Computed values

an AlZnAsSe(010) slab in Pmn21 was studied in the study of adsorption in HSE06+D4 (starting from r²SCAN's structures), where its ΔE_S* (HSE06+D4) equals 0.76 eV.
a Pt6MnTa(113) slab in P4/mmm was studied in DFT-r2SCAN, where its surface energy equals 2.1 J/m².
Within DFT-r2SCAN, Ti15FeS32 in C2 is found to have an E_form of -1.4 eV/atom.
Within DFT-r2SCAN, a TaHf5Ge4(121) slab in P4/m is found to have a surface energy of 1.9 J/m².
a 1T-ZrTe2(0001) slab in P-3m1 was studied in r²SCAN+D4, where its surface energy equals 0.1 J/m².
GaAlSb2 in I-42d was studied in r²SCAN+rVV10, where its bulk modulus K equals 57 GPa.
LiAg7Hf4P8O32 in P1 was studied in r²SCANh, where its E_form equals -2.4 eV/atom.
Within DFT-r2SCAN, PtGeAs in P2/m is found to have a ρ of 10.16 g/cm^3, an energy above the lowest-energy combination of other phases of 53 meV atom⁻¹, a cohesion energy of 4.56 eV/atom and an electronic density of states at the Fermi level N(EF) of 0.38 per eV per atom.